Computed values

When the vanadium tungsten selenide V3WSe8 (Cm, No. 8) (at a temperature of 600 K) is calculated with r2SCAN+rVV10, the lattice heat conductivity is 8.1 W/(m·K), the phonon thermal conductivity of the isotopically pure crystal is 8.2 W/(m·K), the κL at 100 nm grain size is 5.3 W/(m·K), the lattice thermal diffusivity is 4.1 mm²/s, the volumetric heat capacity at constant volume is 1.98 MJ/(m³ K) and the heat-capacity-weighted relative anharmonic linewidth (% of phonon frequency) is 1.5. We ran r2SCAN+rVV10 on ZnInGaTe2Se2 (P1) (at 300 K) and found that its lattice heat conductivity is 5.1 W/(m·K), its phonon thermal conductivity of the isotopically pure crystal is 5.2 W/(m·K), its κL at 100 nm grain size is 2.6 W/(m·K), its lattice thermal diffusivity is 3.7 mm²/s, its volumetric heat capacity at constant volume is 1.38 MJ/(m³ K) and its heat-capacity-weighted relative anharmonic linewidth (% of phonon frequency) is 1.0.